First-principles data

When an O atom (bonded to 1 In, 1 Ga and 1 Zn at 1.80 to 2.11 Å) (the higher in coupling of 2 such) in amorphous InGaZnO_x (In/Ga/Zn molar ratio 3/2/1) (pristine, quenched model 2) is calculated with HSE06 on r2SCAN geometries (remark: such values missed their lab check; a learned potential made the glass), the C_Q (e²qQ/h) of ¹⁷O is 4.96 MHz.
When rutile TiO2 with 4 interstitial H and 1 Ti vacancy in 8 formula units (stress-free P1 phase, most stable arrangement tested, ideal rutile frame with a ≤ b, single-domain state at fixed strain and 0 K) is calculated with PBEsol (remark: the same calculation in r2SCAN+rVV10 missed its lab check; the cell is polar, so this may be a frozen ferroelectric's response; undoped rutile TiO2 comes out much too soft), the mean static relative permittivity is 75.0, the total (electronic + ionic) dielectric constant along a is 67.7, the static εr along b is 83.3 and the total (ionic + electronic) dielectric constant in the c direction is 73.9.
We ran B3LYP-D4/C-PCM on the aqueous cleavage of the Si-O bond of Si(OH)3-OH by water (3 further explicit waters, in pure water, associative path) (remark: this method missed its lab check) and found that its Gibbs free energy at 25 °C of the upper point relative to the lower point (points taken from the ωB97M-V barrier) is 92.9 kJ/mol.
When MoCl5 adsorbed on TiN(111), with a full layer of NH in the places of the next N (0.93 nm² cell) is calculated with transition-state theory on rev-vdW-DF2//r2SCAN+rVV10 (remark: not checked against measurements; crowded by its periodic images; the adsorbed molecule is an ion), the Arrhenius activation energy of molecular desorption at 250 °C is 1.77 eV, the base-10 logarithm of the rate constant for desorption of the intact molecule in s⁻¹ at 150 °C is -4.3, the base-10 logarithm of the rate constant for desorption of the intact molecule in s⁻¹ at 250 °C is -0.2, the base-10 logarithm of the rate constant for desorption of the intact molecule in s⁻¹ at 350 °C is 2.5 and the base-10 logarithm of the rate constant for desorption of the intact molecule in s⁻¹ at 450 °C is 4.4.
We ran r²SCAN on In at the coincidence interface of Cu(111) with O-terminated α-quartz SiO2(0001) (most stable site, one solute atom per 0.66 nm², matched at 4:1 surface cells, rotated by 0°, SiO2 strained by 2.8% and 2.8%) (remark: an idealized interface, with no sites tried inside the SiO2) and found that its solute-to-nearest-O distance for the In solute is 2.07 angstrom, its solute-to-nearest-Cu distance for the In solute is 2.44 angstrom, its Bader charge of solute In is 1.37 e and its Voronoi volume of the In solute is 13.2 Å³.
When the (Va_In + Sn_In) complex in bixbyite indium oxide (Ia3̄) (charge -1, spin 1/2, on the In site with 6 O at a mean 2.18 Å and the In site with 6 O at a mean 2.19 Å, about C1 symmetry, nucleus: O with 4 In at 2.17 to 2.26 Å, 2.73 Å from the atom with the most spin) is calculated with HSE06 (remark: this charge is never the stable one), the isotropic ¹⁷O HFCC is -4.82 MHz, the ¹⁷O anisotropic HFCC A_aniso (A∥ = A_iso + 2A_aniso) is -8.68 MHz, the nuclear quadrupole coupling constant of ¹⁷O is 1.99 MHz, the η is 0.75, the spin density integrated over the atom's Voronoi cell is 0.046 electrons and the atomic s spin population ρs (PAW sphere) is 0.001 electrons.
When an O atom (bonded to 1 In, 1 Ga and 2 Zn at 1.85 to 2.18 Å) in underdense amorphous InGaZnO₄ of density 5.53 g/cm³ (pristine, quenched model 8) is calculated with r²SCAN (remark: such values missed their lab check; a learned potential made the glass), the C_Q (e²qQ/h) of ¹⁷O is 2.17 MHz and the quadrupole asymmetry parameter η is 0.56.
We ran r2SCAN on HSE06 geometries on Fe on Si's site in beta-Si3N4 (P63/m) (charge 0, spin 2, about Cs symmetry, nucleus: Si with 4 N at 1.71 to 1.74 Å, 3.08 Å from the atom with the most spin, mean of 6 alike) (remark: the ground state is unsure; the isotropic part lacks core polarization) and found that its A_iso(²⁹Si) is -3.99 MHz and its axial component b of the ²⁹Si hyperfine tensor (A∥ = a + 2b) is -0.67 MHz.
We ran ωB97X-D3(BJ) on gaseous GeMe3(NSi2H6) (name: (disilylamino)trimethylgermane) and found that its energy of zero-point vibrations is 4.586 eV.
When the reaction Y(acac)2* + F* → Y vacancy + YF(acac)2(g) at a top Y atom (originally bonded to 8 F) on (010) facet of YF₃ (1.66 nm² surface cell) is calculated with ωB97M-V//r2SCAN+rVV10 (remark: not checked against measurements; a state may be metastable), the desorption energy (E_des) of the etch product is 5.56 eV.
We ran RPBE at r2SCAN's lattice on the (Hᵢ + N_O) complex in anatase (titanium dioxide) (charge 0, Cs symmetry, local vibrational mode: the 2nd highest of 2, a bend or wag of H across its bond to N) (remark: may lie within the host's longitudinal optical band) and found that its ν_harm is 898 cm-1.
We ran HISS on one N atom replacing one O atom in amorphous Ga-Zn oxide (Ga:Zn atomic ratio 2:1) (at an O site with original Ga–O bond lengths of 1.85, 1.90 and 1.90 Å) (remark: a learned potential made the glass; not checked against measurements, and a related check on crystals missed; one site in one model) and found that its energy of reaction of ½N₂ with the oxygen vacancy of charge 0 to give a filled site of charge -1 (Fermi level at the bottom of the conduction band, negative if energetically favourable) is -1.41 eV and its energy of reaction of ½N₂ with the oxygen vacancy of charge +2 to give a filled site of charge -1 (Fermi level at the bottom of the conduction band, negative if energetically favourable) is -3.59 eV.
We ran ωB97M-V/SMD//B3LYP-D4 with 12 explicit outer waters on the reaction of [Fe(H₂O)₆]³⁺ with NCS⁻ in water to give [Fe(NCS)(H₂O)₅]²⁺ and H₂O (ligand, in any protonation state: thiocyanate) (remark: this method missed its lab check; the method's mean absolute error on like measurements is 1.8 log units) and found that its log K for binding at 25 °C is 0.6 and its standard Gibbs free energy of reaction at 25 °C is -3.7 kJ/mol.
When antipolar orthorhombic Pbca ZrO₂ with a cerium cation fraction of 6.25% (film constrained in plane to the (111) net of the polar phase, biaxially strained by -1%, own lowest-energy orientation, alloy modeled by one Zr₃₀Ce₂O₆₄ SQS) is calculated with r2SCAN+rVV10 (remark: not checked against measurements), the relative energy with respect to the ferroelectric Pca2_1 film is -10.9 meV per formula unit.
We ran PBE0-D3(BJ)//ωB97X-D3(BJ) on the gas-phase DEA reaction MoCl₂Br₂ + e⁻ → MoClBr₂⁻ + Cl (remark: not checked against measurements) and found that its thermochemical threshold Eth(0 K) is 0.91 eV.
When anatase TiO₂ co-doped with 1 Al on Ti and 1 F on O sites per 16 formula units (most favorable arrangement found, cell and ions relaxed, space group Pm, axes referred to ideal anatase, a ≤ b) is calculated with PBEsol (remark: not checked against measurements), the lattice parameter a is 3.765 angstrom, the b-axis length is 3.767 angstrom, the cell length c is 9.530 angstrom and the volume per f.u. is 33.79 Å³.
When the (Cuᵢ + Ga_Si) complex in diamond cubic silicon (charge 0, atom: Ga with 4 Si at 2.33 to 2.45 Å and 1 Cu at 2.39 Å, part of the defect) is calculated with HSE06 ΔSCF on r2SCAN geometries (remark: such values missed their lab check, which had only other elements; one k-point can split like atoms by about 0.3 eV), the ΔEB(Ga 2p) relative to Ga_Si (q = -1) is 0.65 eV.
We ran HSE06 on r2SCAN geometries on an O atom (bonded to 2 In and 1 Ga; to 3 In and 1 Ga without the defect; 2.61 Å from the defect) at interstitial H (charge -1; as H on metal; nearest metals Zn at 1.7 Å, In at 2.1 Å, Ga at 2.2 Å, In at 3.2 Å and In at 3.7 Å) in amorphous InGaZnO_x (In/Ga/Zn molar ratio 4/1/1) (remark: such values missed their lab check; a learned potential made the glass; usually not the lowest form at this charge; includes a lasting rearrangement of the glass; the sign means little, as η is near 1) and found that its C_Q (e²qQ/h) of ¹⁷O is 4.81 MHz.
When a bilayer of WSSe (S-W-Se from the bottom) on WSSe (Se-W-S from the bottom) midway between AbA BcB and AbA CaC stacking (stacking order: bottom → top, anions: uppercase, applied field: D/ε0 out of plane, positive direction: up, geometry: fixed) is calculated with rev-vdW-DF2 (remark: not checked against measurements), the stacking energy relative to AbA BcB in an external electric field of -2 V/nm is 17.52 meV per unit cell, the stacking energy relative to AbA BcB in an external electric field of -1 V/nm is 17.17 meV per unit cell, the stacking energy relative to AbA BcB in an external electric field of -0.4 V/nm is 16.96 meV per unit cell, the stacking energy relative to AbA BcB in an external electric field of 0 V/nm is 16.81 meV per unit cell, the stacking energy relative to AbA BcB in an external electric field of 0.4 V/nm is 16.66 meV per unit cell and the stacking energy relative to AbA BcB in an external electric field of 1 V/nm is 16.44 meV per unit cell.
We ran optB88-vdW//r2SCAN+rVV10 on the reaction Mo(cht)(CO)3 → C10H7MoO3* + H* (by C-H scission; Mo(cht)(CO)3 = tricarbonyl(cycloheptatriene)molybdenum) on clean Cu(111) (0.88 nm² supercell) (remark: r2SCAN+rVV10 missed its lab check on barriers; crowded by its periodic images) and found that its ΔETS (vs. separated reactants) is -0.03 eV.
We ran optB88-vdW//rev-vdW-DF2 on the reaction MoI4(g) + 2 CH3OH(g) → Mo(s) + 2 HCHO(g) + 4 HI(g) (remark: this method missed its lab check, putting depositions too far uphill) and found that its ZPE-uncorrected reaction energy (electronic energies only) is 3.50 eV, its Gibbs free energy change at 200 °C for gaseous reactants and products each at 1 bar is 1.04 eV, its Gibbs free energy change at 300 °C for gaseous reactants and products each at 1 bar is 0.67 eV and its Gibbs free energy change at 400 °C for gaseous reactants and products each at 1 bar is 0.29 eV.
We ran HSE06 ΔSCF on r2SCAN+rVV10 geometries on a C atom (bonded to 3 H and Al; C-Al 1.94 Å) of intact adsorbed AlMe2(OiPr) on dried amorphous SiO2, with strained, exposed Si and 1.4 free OH per nm² (coverage 0.69 per nm²) (remark: its lab check passed, but had no case like this; one small patch, and a learned potential made the glass; the surface is metastable, as it has a lower form; at best metastable, as a reacted form is lower) and found that its binding energy Eb of the carbon 1s level with respect to the vacuum level of the surface without adsorbates (calibrated to one measured line) is 288.83 eV.
When the GeCl₃ + SiCl₄ abstraction channel of the gas-phase GeCl₄ + SiCl₃ reaction is calculated with PW6B95-D3(BJ)//ωB97X-D3(BJ) (remark: the same calculation in ωB97M-V missed its lab check on activation energies), the enthalpy barrier at 298 K with respect to the free reactants on the doublet potential energy surface is 14.7 kJ/mol.
When the reaction Si-H + HF → Si-F + H2 of one molecule with one Si-H bond in hydrogenated amorphous silicon carbide (SiC:H) with 42% H (modelled as Si40C44H60) (at one 1.49 Å bond picked as typical, with the attacked Si bonded to 2 H and 2 C, and the leaving H to 1 Si) is calculated with rev-vdW-DF2 on r2SCAN+rVV10 geometries (remark: not checked against measurements; the glass is a bond-switching model), the reactant complex energy with respect to the isolated molecule and the empty glass is -0.35 eV.
When C on O's site in alpha-Al2O3 (R-3c) (charge -1, 1 unpaired electron, no free-carrier scattering, 1e20 defects/cm³, averaged over directions) is calculated with HSE06 (partly with r2SCAN force constants) + T-matrix and Boltzmann transport (remark: the same calculation in r2SCAN missed its lab check on dopants that give free carriers; the defect's scattering is probably a little low; leaves out scattering by the defect's spin or reorientation), the phonon thermal conductivity at 300 K with mean free paths limited to 20 nm by boundary scattering is 11.9 W/m·K, the phonon thermal conductivity at 300 K with mean free paths limited to 100 nm by boundary scattering is 19.9 W/m·K and the phonon thermal conductivity at 300 K with mean free paths limited to 1000 nm by boundary scattering is 29.4 W/m·K.
When the gas-phase reaction HfCl3(acac) → HfCl3 + acac (acac: acetylacetonato) is calculated with r2SCAN-D4//PBE0-D3(BJ) (remark: not checked against measurements), the bond dissociation energy at 298 K (as an enthalpy) is 522.0 kJ/mol.
We ran r2SCAN with HSE06 band edges + a hydrogenic model with r2SCAN's band mass on Agᵢ in 3C-silicon carbide (F4̄3m) (best-case growth conditions for incorporation, μ_Ag = 0 eV with the elemental standard state as zero) (remark: a lower state may be missing; not checked against measurements) and found that its formation energy (charge 0, Fermi level at VBM) is 10.58 eV.
We ran PBE0-D3(BJ)//ωB97X-D3(BJ) on the gas-phase dissociative ionization e⁻ + CuCp(C2H4) → Cu(C2H4)⁺ + Cp + 2 e⁻ (remark: not checked against measurements) and found that its thermochemical threshold Eth(0 K) is 9.67 eV.
When a surface Ru atom (bonded to 9 Ru, and to Si of the adsorbate; 1.2 Å below the adsorbate-free surface's top heavy atom) beside reacted Si(nPr)Cl3 (split into C3H7ClSi (on O and Ru) and 2 × Cl (on Ru)) on Ru(0001)-(2×2) with 0.25 ML of O in hcp sites (adsorbate coverage of 0.99 per nm²) is calculated with RPBE ΔSCF on r2SCAN+rVV10 geometries (remark: its lab check passed, but had no case like this; other products may be lower), the Ru 3d5/2 core-level binding energy relative to EF (calibrated against one experimental peak) is 279.68 eV and the ΔBE(Ru 3d5/2) vs. the substrate peak is -0.31 eV.
When the reaction Al(CH3)3Cl* → Al(CH3)3* + Cl* on Al-terminated RuAl(100) is calculated with r2SCAN+rVV10//rev-vdW-DF2 (remark: the same calculation in rev-vdW-DF2 missed its lab check; an adsorbate has partly split), the intrinsic activation energy of the surface step, from the adsorbed reactant is 0.08 eV.
When gaseous BH(NMe2)2 is calculated with PBE0-D3(BJ), the r(B-H) between the central atom and the ligand is 1.202 angstrom, the r(B-N) between the central atom and the ligand is 1.416 angstrom, the central B atomic charge from intrinsic atomic orbitals is 0.15 e and the q_Bader(B), central atom is 2.11 e.
We ran r2SCAN+rVV10 on a free-standing (111) film of 5 cation layers cut from polar orthorhombic (Pca21) Hf0.5Zr0.5O2 (polar axis c, Hf and Zr in alternate planes, with 2 × (F⁻ added on the positive face and O replaced by F on the negative face) per 45 Å² cell) (remark: not checked against measurements; it may have no barrier to the lower form; only metastable) and found that its distance between cation planes 1 and 2, counting from the positively polarised side is 2.928 angstrom, its distance between cation planes 2 and 3, counting from the positively polarised side is 2.873 angstrom, its distance between cation planes 3 and 4, counting from the positively polarised side is 2.900 angstrom and its distance between cation planes 4 and 5, counting from the positively polarised side is 3.003 angstrom.